Task: estimate the r2SCAN+rVV10 result for N_S–V_S complex with both defects in the same S plane of free-standing monolayer 2H-MoS2 (remark: not checked against measurements).
Answer: binding energy of the complex (neutral defects, > 0 is attractive) 0.10 eV

Task: estimate the rev-vdW-DF2 result for manganese substituting for tungsten next to one hydrogen adatom in free-standing monolayer 2H-WSe2 (remark: the same atoms are lower as another defect; not checked against measurements).
Answer: binding energy of the complex (neutral defects, > 0 is attractive) 1.03 eV

Task: estimate the r2SCAN+rVV10 result for a nearest-neighbor N_S–N_S pair on opposite sides of a free-standing 2H-WS2 monolayer (remark: not checked against measurements).
Answer: binding energy of the complex (neutral defects, > 0 is attractive) -0.05 eV

Q: What does HSE06 give for a vacancy of Te beside a vacancy of Te across the layer in free-standing monolayer 2H-MoTe2 (remark: not checked against measurements)?
A: The binding energy of the complex (neutral defects, > 0 is attractive) is 0.88 eV.

Task: estimate the r2SCAN+rVV10 result for tantalum substituting for molybdenum next to one hydrogen adatom in free-standing monolayer 2H-MoSe2 (remark: the same atoms are lower as another defect; not checked against measurements).
Answer: binding energy of the complex (neutral defects, > 0 is attractive) 1.24 eV

Task: estimate the PBEsol result for Ca–vacancy pair on the Al sublattice in cubic CaAl2 (Fd-3m) (remark: not checked against measurements).
Answer: binding energy of the complex (Al vacancy and Ca on Al's site, > 0 is attractive) 0.31 eV

Q: What does RPBE give for Si–vacancy pair on the Ti sublattice in hexagonal Ti5Si3 (pentatitanium trisilicide) (P63/mcm) (remark: not checked against measurements; uses lower magnetic states in which it wasn't relaxed)?
A: The binding energy of the complex (Ti vacancy and Si on Ti's site, > 0 is attractive) is 0.11 eV.